Q: What does HSE06 give for Pd on Hf's site in monoclinic HfO2 in P21/c (charge +1, spin 1/2, about C1 symmetry, nucleus: Hf with 7 O at 2.04 to 2.26 Å, 4.73 Å from the atom with the most spin) (remark: hardly checked against measurements for such a metal; the isotropic part lacks core polarization)?
A: The principal ¹⁷⁷Hf hyperfine value (smallest in size) is -0.20 MHz, the principal ¹⁷⁷Hf hyperfine value (middle in size) is -0.25 MHz and the principal ¹⁷⁷Hf hyperfine value (largest in size) is 1.46 MHz.

Q: What does r²SCAN ΔSCF on r²SCAN+rVV10 geometries give for an Al atom (in AlCl2; bonded to 2 Cl, and to 4 W of the surface) of the adsorbed product of the step AlCl3 → AlCl2* + Cl* on bare W(110) (coverage 0.88 per nm²) (remark: its lab check passed, but had no case like this; its calibration, in a metal, may not carry over; the product may have lower forms)?
A: The core-level Al 2p3/2 binding energy (from the Fermi level, calibrated to one measured line) is 72.98 eV.